crystal, space group, theory, result
Mn12F23, Imm2, r2SCAN+U+rVV10, largest atomic moment 4.25 μB; magnetisation 0.23 T; lead of parallel spins over the best other order -16 meV per magnetic atom
La2ZnTiO6, C2/m, HSE06, formation energy -3.1 eV per atom